RPBE run on antiperovskite AlLa3N finished: density of states N(E) averaged over approximately EF ± 0.2 eV = 0.507 states/eV per atom
r²SCAN run on cubic AgMo3 (space group Pm-3n) finished: density of states N(E) averaged over approximately EF ± 0.2 eV = 0.751 states/eV per atom, VRH shear modulus G = 57.11 GPa, VRH-averaged elastic modulus E = 158.6 GPa, C11 = 419.2 GPa, C12 = 146.8 GPa, C44 = 29.01 GPa
LDA run on trigonal SnBeS2 (space group P3m1), same cell size and shape as BeZnS2 finished: density of states N(E) averaged over approximately EF ± 0.2 eV = 0.303 states/eV per atom
r²SCAN run on tetragonal ordered AgIn0.5Ga0.5 (space group P4/mmm) finished: density of states N(E) averaged over approximately EF ± 0.2 eV = 0.313 states/eV per atom, orientationally averaged unscreened plasma frequency = 9.184 eV, Drude plasma frequency for light polarized in the basal plane = 9.376 eV, Drude plasma energy ħω_p along the c axis = 8.787 eV, direction-averaged ρλ = 8.264 10⁻¹⁶ Ω m², (ρλ)_ab = 7.892 10⁻¹⁶ Ω m²
revTPSS run on TiHfCAs (space group P3m1) finished: density of states N(E) averaged over approximately EF ± 0.2 eV = 0.735 states/eV per atom, average electron speed at the Fermi level = 2.927 10⁵ m/s
PW91 run on A15 V3Au (space group Pm-3n) finished: density of states N(E) averaged over approximately EF ± 0.2 eV = 1.817 states/eV per atom
WC run on tetragonal Zr4CN3 (space group P4/mmm), same cell size and shape as Ti4CN3 finished: density of states N(E) averaged over approximately EF ± 0.2 eV = 0.261 states/eV per atom
PBE+D3(BJ) run on hexagonal AlBaGe (space group P-6m2) finished: density of states N(E) averaged over approximately EF ± 0.2 eV = 0.493 states/eV per atom, average electron speed at the Fermi level = 4.891 10⁵ m/s, VRH shear modulus G = 36.20 GPa, VRH-averaged elastic modulus E = 85.92 GPa, C11 = 105.2 GPa, C12 = 27.11 GPa
PBEsol run on MAX-phase GaTi2C, same cell size and shape as Ti2AlC finished: density of states N(E) averaged over approximately EF ± 0.2 eV = 0.338 states/eV per atom
optB88-vdW run on hexagonal AlBaSi (space group P-6m2) finished: density of states N(E) averaged over approximately EF ± 0.2 eV = 0.544 states/eV per atom, average electron speed at the Fermi level = 4.431 10⁵ m/s
r²SCAN run on B2 InLa finished: density of states N(E) averaged over approximately EF ± 0.2 eV = 0.462 states/eV per atom, average electron speed at the Fermi level = 4.192 10⁵ m/s
PBEsol run on TaWGe4 (space group P4/mmm) finished: density of states N(E) averaged over approximately EF ± 0.2 eV = 0.288 states/eV per atom, orientationally averaged unscreened plasma frequency = 4.062 eV, Drude plasma frequency for light polarized in the basal plane = 4.573 eV, Drude plasma energy ħω_p along the c axis = 2.771 eV, direction-averaged ρλ = 19.18 10⁻¹⁶ Ω m², (ρλ)_ab = 15.24 10⁻¹⁶ Ω m²
MS2 run on hexagonal Hg2Y (space group P6/mmm) finished: density of states N(E) averaged over approximately EF ± 0.2 eV = 0.595 states/eV per atom, average electron speed at the Fermi level = 6.029 10⁵ m/s
PW91 run on NaTl-type LiZn (space group Fd-3m) finished: density of states N(E) averaged over approximately EF ± 0.2 eV = 0.316 states/eV per atom, average electron speed at the Fermi level = 9.903 10⁵ m/s
PBE run on LiMg (space group P-6m2) finished: density of states N(E) averaged over approximately EF ± 0.2 eV = 0.489 states/eV per atom
r²SCAN run on tetragonal YC2 (space group I4/mmm) finished: density of states N(E) averaged over approximately EF ± 0.2 eV = 0.240 states/eV per atom, average electron speed at the Fermi level = 9.819 10⁵ m/s, orientationally averaged unscreened plasma frequency = 7.151 eV, Drude plasma frequency for light polarized in the basal plane = 6.578 eV, Drude plasma energy ħω_p along the c axis = 8.178 eV, direction-averaged ρλ = 10.29 10⁻¹⁶ Ω m²